Calculations on AlPd (210) (P2$_{1}$3) (outer planes as cut: Al/Pd/AlPd/AlPd at depths of 0.0/0.1/0.3/1.8 Å) with rev-vdW-DF2 (remark: not checked against measurements) yield a surface energy per unit area of 2.3 J m⁻².
Calculations on an unsupported (110) nanosheet of 10 cation layers taken from cubic rock-salt MgO (Fm-3m) (2×2 cell, with 1 × (3 O replaced by 2 N) on each face per 50 Å² cell) with PBEsol on r²SCAN+rVV10 geometries (remark: not checked against measurements) yield a surface energy per unit area (mean of both faces, relative to the crystal and free NH3 and H2O at 0 K) of 4.7 J m⁻², an energy relative to the bulk rock salt (Fm-3m) phase and free NH3 and H2O at 0 K of 731.3 meV per cation, a total energy change from the clean film per replacement of 3 O by 2 N, with NH$_{3}$ uptake and H$_{2}$O release (exothermic if negative) of 7.308 eV and an absolute value of the vacuum-level discontinuity across the film of 0.01 eV.